DFT results

Task: estimate the transition-state theory on r2SCAN+rVV10 result for a single Ru adatom on monolayer MoS2 under 3% of biaxial tension (remark: this method missed its lab check on barriers).
Answer: rate constant k<sub>hop</sub>(25 °C) per path, easiest direction 0.21 s⁻¹, rate constant k<sub>hop</sub>(100 °C) per path, easiest direction 100 s⁻¹, rate constant k<sub>hop</sub>(250 °C) per path, easiest direction 120000 s⁻¹ and rate constant k<sub>hop</sub>(400 °C) per path, easiest direction 6e+06 s⁻¹

Q: What does transition-state theory on r2SCAN+rVV10 give for a single Mo adatom on 3% biaxially tensile-strained Cu(110) (remark: not checked against measurements; the adatom is metastable, as it's lower once it enters or rearranges the surface)?
A: The rate constant k<sub>hop</sub>(25 °C) per path, easiest direction is 5.5e+09 s⁻¹, the rate constant k<sub>hop</sub>(100 °C) per path, easiest direction is 1.7e+10 s⁻¹ and the rate constant k<sub>hop</sub>(250 °C) per path, easiest direction is 6.1e+10 s⁻¹.

Task: estimate the transition-state theory on rev-vdW-DF2 with r2SCAN+rVV10's prefactor result for an isolated Mn adatom on single-layer WSe<sub>2</sub> (remark: the same calculation in r2SCAN+rVV10 missed its lab check on barriers).
Answer: rate constant k<sub>hop</sub>(25 °C) per path, easiest direction 1e+11 s⁻¹

Q: What does transition-state theory on PBEsol with r2SCAN+rVV10's prefactor give for a single Mn adatom on Ag(111) (remark: the same calculation in r2SCAN+rVV10 missed its lab check on barriers; only a scale, as the barrier is under 3 kT)?
A: The rate constant k<sub>hop</sub>(25 °C) per path, easiest direction is 1.9e+11 s⁻¹, the rate constant k<sub>hop</sub>(100 °C) per path, easiest direction is 2.9e+11 s⁻¹, the rate constant k<sub>hop</sub>(250 °C) per path, easiest direction is 4.7e+11 s⁻¹ and the rate constant k<sub>hop</sub>(400 °C) per path, easiest direction is 6.1e+11 s⁻¹.